With r2SCAN, we obtain for MgZnGa5 (P4/mmm) a C11 of 95.8 GPa, a C12 of 27.2 GPa, a C13 of 55.6 GPa, a C33 of 69.3 GPa, a C44 of 4.4 GPa and a C66 of 15.6 GPa.